Simulation summary

Q: What does DFT-PBE give for Heusler GdCu2In?
A: The energy of formation is -0.31 eV/atom.

Task: estimate the DFT-HSE06 result for Na2MgSnS4 [P2/m].
Answer: theoretical least direct gap 1.85 eV

Task: estimate the DFT-r2SCAN result for Ba2LaCoO [C2/m].
Answer: volume 33.7 Å³/atom

Task: estimate the r²SCAN+rVV10 result for Fe2OBr4 [C2/m].
Answer: net moment 0.00 μB/atom